Calculated properties

[r2SCAN] stannite-type CdCu₂SiTe₄: a = 6.151 Å, lattice constant c = 11.84 Å [measured: a = 6.101 Å (tetragonal)]